DFT results

orthorhombic ordered Ge$_{0.3}$Si$_{0.7}$ in Imm2, no. 44 / PBE / lattice constant a: 3.933 Å / unit cell dimension b: 19.64 Å / length of lattice vector c: 5.550 Å
Ti5Ga4 in P63/mcm, Hf substituting for Ti (14-fold site), 10% Hf / PBEsol / lattice constant a: 7.817 Å / length of lattice vector c: 5.380 Å / mean dopant–neighbour distance over the 14 closest atoms: 2.934 Å / volume change per atom: 1.918 %